The initial uptake of bis(acetylacetonato)dicarbonylruthenium with no inhibitor on bare Mo(110) versus amorphous SiO2 with 4.1 OH per nm² (precursor at 10 Pa) was studied in transition-state theory on r²SCAN+rVV10 (no better than guessing on published processes) (remark: this method missed its lab check on sticking probabilities; first steps on ideal surfaces, not a film's selectivity; one patch of a glass that a learned potential made; the slab has a lower form; this approach missed its lab check on selectivity; uptake on Mo(110) may be too high; uptake on SiO2 is rough), where its log10 of the Mo(110)/SiO$_{2}$ uptake rate ratio at 250 °C equals 11.9 and its log10 of the Mo(110)/SiO$_{2}$ uptake rate ratio at 350 °C equals 10.4.